First-principles data

| formula | system | functional | remark | F 1s core ionization energy (relative to the vacuum level of the surface with no adsorbate, calibrated using one experimental peak) [eV] |
|---|---|---|---|---|
| hydroxylated (1̄11) surface of monoclinic HfO₂ with 2.3 terminal and 2.3 bridging OH groups per nm² | F atom (bonded to C) of intact adsorbed CH2F2, adsorbed at a surface density of 0.76 × 10¹⁴ per cm² | PBEsol ΔSCF on r2SCAN+rVV10 geometries | its lab check passed, but had no case like this | 693.07 |